Simulation summary

According to rev-vdW-DF2//r2SCAN+rVV10, the removal of one surface atom as AlF3(g) on AlN(0001) with 4.0 × 10¹⁴ HF/cm² adsorbed on an initial termination of 75% Al–OH and 25% Al–H2O (1.00 nm² supercell) (remark: not checked against measurements; a rebuilt layer, which a real surface needn't reach; an upper bound; the polar slab has an unscreened field; the starting surface has a lower form) has a removal energy (at the easiest site found, with any ligands taken from the surface) of 5.75 eV.
At the HSE06//r2SCAN+rVV10 level, the removal of one surface atom as GeI4(g) on initially clean Ge(100)-p(2×2) with buckled dimers after adsorption of 7.8 I atoms per nm² (1.28 nm² supercell) (remark: not checked against measurements; a rebuilt layer, which a real surface needn't reach; an upper bound) shows a removal energy (at the easiest site found, with any ligands taken from the surface) of 1.08 eV.
At the rev-vdW-DF2//r2SCAN+rVV10 level, the removal of one surface atom as TiBr4(g) on previously adsorbate-free (110) face of rutile-structure TiO2 loaded with 5.2 HBr per square nanometer (1.15 nm² supercell) (remark: not checked against measurements; a rebuilt layer, which a real surface needn't reach; an upper bound; sensitive to the slab's thickness) shows a removal energy (at the easiest site found, with any ligands taken from the surface) of 2.93 eV.
According to HSE06//r2SCAN+rVV10, the removal of one surface atom as GaH2(g) on clean GaAs(110) surface after uptake of 13.3 H atoms/nm² (1.35 nm² supercell) (remark: not checked against measurements; a rebuilt layer, which a real surface needn't reach; an upper bound) has a removal energy (at the easiest site found, with any ligands taken from the surface) of 3.87 eV.
According to rev-vdW-DF2//r2SCAN+rVV10, the removal of one surface atom as SiI2(g) on initially clean Si(100)-p(2×2) with buckled dimers after adsorption of 5.1 I atoms per nm² (1.18 nm² supercell) (remark: not checked against measurements; an upper bound) has a removal energy (at the easiest site found, with any ligands taken from the surface) of 4.74 eV.
At the rev-vdW-DF2//r2SCAN+rVV10 level, the removal of one surface atom as InCl3(g) on initially clean amorphous InGaZnO4 after adsorption of 6.0 HCl/nm² (1.16 nm² supercell) (remark: not checked against measurements; a rebuilt layer, which a real surface needn't reach; an upper bound; one patch of a glass that a learned potential made) shows a removal energy (at the easiest site found, with any ligands taken from the surface) of 3.95 eV.
At the RPBE//r2SCAN+rVV10 level, the removal of one surface atom as MgBr2(g) on initially bare MgO(100), after adsorbing 8.5 HBr per nm² (1.41 nm² cell) (remark: not checked against measurements; a rebuilt layer, which a real surface needn't reach; an upper bound) shows a removal energy (at the easiest site found, with any ligands taken from the surface) of 2.60 eV.
At the RPBE//r2SCAN+rVV10 level, the removal of one surface atom as RhBr4(g) on clean Rh(100) surface after uptake of 10.5 Br atoms/nm² (1.15 nm² supercell) (remark: not checked against measurements; a rebuilt layer, which a real surface needn't reach; an upper bound; its electronic state is in doubt; r2SCAN+rVV10's magnetism here may be an artefact) shows a removal energy (at the easiest site found, with any ligands taken from the surface) of -0.15 eV.